Computed values

Compound  Symmetry  System  Theory  Remark  Result
AlB2-type TiB2  -  lanthanum atom occupying a titanium lattice site, 1 of 8 replaced  r2SCAN  -  D(E) averaged from about 0.4 eV below to about 0.4 eV above E_F 0.165 states/eV per atom
Ba5Sr5Mg2  #12  neutral missing strontium atom (12-fold site), 36-atom host supercell  r2SCAN+D3(BJ)  -  D(E) averaged from about 0.4 eV below to about 0.4 eV above E_F 1.323 states/eV per atom
BaPtGe3  I4mm  Pd substituting for Pt, 1 in 5  SCAN+rVV10  -  D(E) averaged from about 0.4 eV below to about 0.4 eV above E_F 0.331 states/eV per atom
CaMgCu2P2  P-3m1  neutral Ca interstitial, 24-atom cell  HISS  -  D(E) averaged from about 0.4 eV below to about 0.4 eV above E_F 0.198 states/eV per atom
SrIn4Ga3  #123  lithium atom occupying a gallium lattice site (5-fold site), 1 of 12 replaced  r2SCAN  -  D(E) averaged from about 0.4 eV below to about 0.4 eV above E_F 0.302 states/eV per atom
TiAgZn6  #123  aluminum atom occupying a zinc lattice site (next to 2 Ag, 2 Ti and 8 Zn), 1 of 24 replaced  HSE06  -  D(E) averaged from about 0.4 eV below to about 0.4 eV above E_F 0.273 states/eV per atom
MgPd4Zn2Ga  #123  -  HSEsol  -  D(E) averaged from about 0.4 eV below to about 0.4 eV above E_F 0.248 states/eV per atom
Sr4Pd6Cu2SnSb7  #1  closely spaced dopants  PBEsol  -  D(E) averaged from about 0.4 eV below to about 0.4 eV above E_F 0.422 states/eV per atom
TiPdNiAl  #216  neutral missing titanium atom, 32-atom host supercell  LDA  -  D(E) averaged from about 0.4 eV below to about 0.4 eV above E_F 0.703 states/eV per atom
TiNb2Ga4  #139  neutral missing gallium atom, 28-atom host supercell  HSE06  -  D(E) averaged from about 0.4 eV below to about 0.4 eV above E_F 0.375 states/eV per atom
La3CoAl3Sn2  #157  neutral missing lanthanum atom, 27-atom host supercell  r2SCAN  -  D(E) averaged from about 0.4 eV below to about 0.4 eV above E_F 0.490 states/eV per atom
Y3Cu2Pd2Ga4  #8  -  PBEsol  -  D(E) averaged from about 0.4 eV below to about 0.4 eV above E_F 0.591 states/eV per atom; ΔH_mix relative to Y3Pd4Ga4 (Immm) and Y3Cu4Ga4 (Immm) -0.882 meV/atom
CsCl-type RuSi  -  -  HSE06  -  D(E) averaged from about 0.4 eV below to about 0.4 eV above E_F 0.119 states/eV per atom
C16 Al2Cu  -  zirconium atom occupying an aluminum lattice site, doped with 25% zirconium  LDA  -  D(E) averaged from about 0.4 eV below to about 0.4 eV above E_F 0.505 states/eV per atom
NbWMoS6  P3m1  Sb substituting for S (site 1 of 6), 1 in 24  rVV10  -  D(E) averaged from about 0.4 eV below to about 0.4 eV above E_F 0.252 states/eV per atom
Ti2Rh  #139  -  rMS-RPBEl  -  D(E) averaged from about 0.4 eV below to about 0.4 eV above E_F 0.584 states/eV per atom
Ca2Mg3Ga  #166  neutral missing magnesium atom, 24-atom host supercell  r2SCAN  -  D(E) averaged from about 0.4 eV below to about 0.4 eV above E_F 0.589 states/eV per atom
CaPt3B  #162  neutral boron interstitial, 30-atom host supercell  r2SCAN+SOC  -  D(E) averaged from about 0.4 eV below to about 0.4 eV above E_F 0.317 states/eV per atom
Ti9GeTe17  #160  -  optB88-vdW  -  D(E) averaged from about 0.4 eV below to about 0.4 eV above E_F 0.510 states/eV per atom
TaCr2  Fd-3m  -  HSE06  -  D(E) averaged from about 0.4 eV below to about 0.4 eV above E_F 0.649 states/eV per atom
Sr3La3Si4  #5  neutral missing silicon atom (site 2 of 3), 30-atom host supercell  r2SCAN  -  D(E) averaged from about 0.4 eV below to about 0.4 eV above E_F 0.518 states/eV per atom
Ca6CuPtAu  #149  -  r2SCAN+rVV10  -  D(E) averaged from about 0.4 eV below to about 0.4 eV above E_F 0.543 states/eV per atom
BaCaSnSb2  C2  -  LDA  -  D(E) averaged from about 0.4 eV below to about 0.4 eV above E_F 0.421 states/eV per atom
ZrMnFeP2  #119  -  r2SCAN  -  D(E) averaged from about 0.4 eV below to about 0.4 eV above E_F 0.567 states/eV per atom
Mn2CoGe  F-43m  Bi substituting for Co, 1 in 8  MS-B86bl  doubtful: the run may have ended in a false, metastable or unconverged electronic or spin state  D(E) averaged from about 0.4 eV below to about 0.4 eV above E_F 0.727 states/eV per atom; near-E_F spin polarization -20.38 %; total spin magnetic moment of the cell 60.01 Bohr magnetons; largest local spin magnetic moment μ_spin 3.662 Bohr magnetons
TiSi3TaC5  #156  -  HISS  -  D(E) averaged from about 0.4 eV below to about 0.4 eV above E_F 0.162 states/eV per atom
Ti6Ga2C  P4/mmm  Nb substituting for Ti (12-fold site), 1 in 24  PBEsol  -  D(E) averaged from about 0.4 eV below to about 0.4 eV above E_F 0.988 states/eV per atom
Zr6N2O  #58  neutral missing oxygen atom, 36-atom host supercell  HISS  -  D(E) averaged from about 0.4 eV below to about 0.4 eV above E_F 0.421 states/eV per atom
Ta2Pt9Al  P4/mmm  neutral Ta vacancy, 24-atom cell  BLYP  -  D(E) averaged from about 0.4 eV below to about 0.4 eV above E_F 0.467 states/eV per atom
Sc6RuP2  P31m  Zr substituting for Sc (11-fold site), 1 in 18  PBEsol  -  D(E) averaged from about 0.4 eV below to about 0.4 eV above E_F 0.964 states/eV per atom
Si5C  Cmc21  O substituting for C, 1 in 6  HSE06  doubtful: the average over energy may be far from the value at the Fermi level itself, and can even change the other way  D(E) averaged from about 0.4 eV below to about 0.4 eV above E_F 0.033 states/eV per atom
ZrNbCN  #156  oxygen atom occupying a nitrogen lattice site, doped with 11.1% oxygen  r2SCAN  -  D(E) averaged from about 0.4 eV below to about 0.4 eV above E_F 0.250 states/eV per atom